First-principles data

α-cristobalite SiO₂(101) with 4.9 Q³ silanols/nm², C atom (in C3H9O3Si; bonded to 3 H and Si; one of 2 alike) of the adsorbed product of the step O-SiMe3* + O3 → O-SiMe2(OOOMe)* (earlier: SiMe3(NMe2) binds at O-H and loses NMe2 as HNMe2), adsorption density 0.61 nm⁻²; HSE06 ΔSCF on r²SCAN+rVV10 geometries (remark: not checked against measurements; the product may have lower forms); C 1s BE shift referenced to C attached to 3 H and one Si in TMSDMA vapor 0.18 eV
hydroxyl-covered monoclinic HfO₂(1̄11) with OH densities of 2.3 nm⁻² (terminal) and 2.3 nm⁻² (bridging), C atom (bonded to 2 H and 2 C) of intact adsorbed EtCOOH, adsorption density 0.76 nm⁻²; r²SCAN ΔSCF on r²SCAN+rVV10 geometries (remark: not checked against measurements; at best metastable, as a reacted form is lower); core-level C 1s binding-energy shift (relative to C bonded to 2 H and 2 C in gaseous EtCOOH) -0.64 eV; initial-state part of the C 1s shift (relative to C bonded to 2 H and 2 C in gaseous EtCOOH) 0.41 eV; final-state (screening) part of the C 1s shift (relative to C bonded to 2 H and 2 C in gaseous EtCOOH) -1.05 eV
bare Ru(0001), C atom (bonded to H, 2 C and Ru, and to Ru of the surface; one of 2 alike) of intact adsorbed Ru(EtCp)2, coverage 0.99 per nm²; RPBE ΔSCF on r²SCAN+rVV10 geometries (remark: not checked against measurements; at best metastable, as a reacted form is lower); C 1s core-level shift (CLS), vacuum-aligned by adding the adsorbate-free surface's work function, referenced to C bonded to H, 2 C and Ru in an isolated Ru(EtCp)2 molecule (heavy-neighbour distances 1.43, 1.43 and 2.18 Å) 0.07 eV
hydrogen-passivated Si(100)-2×1 surface with a single H on every dimer atom, C atom (in C11H21O2; bonded to 3 H and C; one of 6 alike) of reacted 2,2,6,6-tetramethyl-3,5-heptanedione (enol) (turned into C11H21O2 (with H from the slab, on Si)), adsorption density 0.42 nm⁻²; r²SCAN ΔSCF on r²SCAN+rVV10 geometries (remark: not checked against measurements; other products may be lower); core-level C 1s binding-energy shift (relative to C bonded to 3 H and C in gaseous Hthd, 1.54 Å from its heavy neighbour) -0.95 eV; initial-state part of the C 1s shift (relative to C bonded to 3 H and C in gaseous Hthd, 1.54 Å from its heavy neighbour) -0.15 eV; final-state (screening) part of the C 1s shift (relative to C bonded to 3 H and C in gaseous Hthd, 1.54 Å from its heavy neighbour) -0.80 eV
hydroxylated α-Al₂O₃(0001) surface with 15.3 bridging OH groups per nm², C atom (in C2H6AlO3; bonded to 3 H and O) of the adsorbed product of the step O-AlMe2* + O3 → O-AlMe(OOOMe)* (earlier: AlMe3 monomer binds at O-H and loses Me as CH4), adsorption density 0.73 nm⁻²; HSE06 ΔSCF on r²SCAN+rVV10 geometries (remark: not checked against measurements; the product may have lower forms); C 1s core-level shift with respect to C bound to 3 H and Al in gaseous TMA 1.29 eV
p(2×1)-O/Mo(110) (0.5 ML, threefold hollow), C atom (bonded to 2 H, C and Al; C-C 1.53 Å, C-Al 1.97 Å) of intact adsorbed AlEt3, adsorption density 0.89 nm⁻²; RPBE ΔSCF on r²SCAN+rVV10 geometries (remark: not checked against measurements; at best metastable, as a reacted form is lower); core-level C 1s binding-energy shift (relative to C bonded to 2 H, C and Al in gaseous AlEt3, after adding the adsorbate-free surface's work function) -1.15 eV